At the PBEsol ΔSCF on r2SCAN geometries level, a carbon dopant on an aluminum site next to a carbon dopant on an aluminum site in alpha-Al<sub>2</sub>O<sub>3</sub> (charge -2, atom: C with 1 C at 1.31 Å and 2 O at 1.32 to 1.42 Å, part of the defect) (remark: such values missed their lab check; less sure, as charge may have moved towards the hole) shows a C 1s core-level binding energy shift relative to substitutional C on the Al site in charge state +1 of -5.25 eV.
At the ωB97X-D3(BJ) level, the transition structure for gas-phase silyl-group transfer between RhH(CO)<sub>4</sub> and SiH<sub>4</sub> to form Rh(SiH<sub>3</sub>)(CO)<sub>4</sub> and H<sub>2</sub> (on the singlet potential energy surface) shows a d(H–H) of the forming bond of 1.22 Å and a H-H Mayer bond order (forming bond) of 0.23.
According to LAK on r2SCAN geometries, R3m InGaZnO<sub>4</sub> with Sb substituted for 6.25% of the Ga atoms (7.7×10²⁰ cm⁻³) (crystalline, Ga and Zn in distinct layers, ordered neutral dopants, lattice constants fixed at pristine r2SCAN values, SOC neglected) (remark: not checked against measurements) has a mean energy of the Sb p level in the conduction band (above the valence band edge) of 4.94 eV, a bottom of the Sb p level in the conduction band (above the valence band edge) of 4.84 eV, a top of the Sb p level in the conduction band (above the valence band edge) of 5.07 eV, a filling of the Sb p level in the conduction band of 0.0 % and a share on Sb of the Sb p level in the conduction band of 31 %.
According to r2SCAN-D4//ωB97X-D3(BJ), the gas-phase ion-pair dissociation e⁻ + SiCl<sub>2</sub>(SH) → SiCl(SH)⁺ + Cl⁻ + e⁻ (remark: not checked against measurements) has a minimum energy thermochemically required for the reaction at 0 K of 8.35 eV.
At the DFT-r2SCAN level, ruthenium diffusion via vacancies in Ru (#194) (diffusion of a constituent element) (remark: not checked against measurements) shows a 3D migration barrier of 2.34 eV.
According to HSE06-D3//r2SCAN+rVV10, benzotriazole adsorbed on fluorinated monoclinic HfO2(-111), with 18.3 F per nm² (coverage 0.76 per nm², intact) (remark: not checked against measurements; the surface is metastable, as it has a lower form; a bond of the surface opens) has an E<sub>slab</sub>+ads − E<sub>slab</sub> − E<sub>ads</sub>,free of -1.70 eV.
According to RPBE on r2SCAN geometries, Li interstitial in a-W<sub>2</sub>N (relaxed from the largest voids, site-averaged) (remark: the same calculation in r2SCAN missed its lab check; a learned potential made the glass; the glass settled further at some sites; some hops don't start from their lowest state; a lower path may be missing; single hops understate the barrier to diffusion) has an energy barrier of the most facile single hop of 1.25 eV and a solution energy at the saddle point of the lowest-barrier hop, relative to bulk Li of 0.44 eV.
At the B3LYP-D4/C-PCM level, the first intermediate in the aqueous cleavage of the Si-C bond of SiF3-CH2SiH3 (a cluster model of SiC or SiCO) by HF2⁻ (3 further explicit waters, etchant at 1 mol/L, associative path; at this point: adduct) shows a silicon–carbon separation along the bond to the leaving group of 1.861 Å.
At the r2SCAN+rVV10 level, the reaction OH* + OctSH → C8H17S* + H2O (OctSH = 1-octanethiol) on amorphous SiO<sub>2</sub> with 4.1 OH/nm² (2.90 nm² supercell) (remark: one patch of a glass that a learned potential made; the slab has a lower form) shows a d<sub>TS</sub>(H–O) of the bond formed in the reaction of 1.39 Å, a d<sub>TS</sub>(Si–S) of the bond formed in the reaction of 2.27 Å, a d<sub>TS</sub>(S–H) of the bond cleaved in the reaction of 1.53 Å, a d<sub>TS</sub>(Si–O) of the bond cleaved in the reaction of 1.91 Å, a lower bound on the saddle-point imaginary frequency of 972 cm⁻¹ and a zero-point correction to the TS energy referenced to the separated reactants of 0.00 eV.
According to B3LYP-D4/C-PCM, the third transition state in the aqueous oxidation of the In-N bond of In(OH)2(H2O)-NH2 (a cluster model of InN) by Br2 (3 further explicit waters, etchant at 1 mol/L, multistep oxidation; at this point: In-Br forms) has an indium–nitrogen separation along the bond to the leaving group of 2.355 Å, an imaginary frequency magnitude of 59 cm⁻¹, a r(In–Br, forming) of 3.351 Å and an angle between the incoming and leaving groups at the reaction center of 69 deg.
At the r2SCAN+rVV10//rev-vdW-DF2 level, MoH2 adsorbed on Mo(321) (remark: the same calculation in rev-vdW-DF2 missed its lab check) shows a formation energy with respect to solid Mo and gas-phase H<sub>2</sub> of -0.99 eV.
At the DFT-HSE06 level, nitrogen substituting for oxygen in amorphous indium gallium zinc oxide (In:Ga:Zn = 2:2:1) (at an O site originally bonded to In at 2.12 Å, Zn at 2.13 Å, In at 2.19 Å, In at 2.25 Å, Fermi level at the conduction band minimum, against ½N2 and ½O2) (remark: a learned potential made the glass; not checked against measurements, and a related check on crystals missed; one site in one model) shows a ΔE<sub>f</sub> (charge +1) of 5.21 eV and a ΔE<sub>f</sub> (charge -1) of 3.56 eV.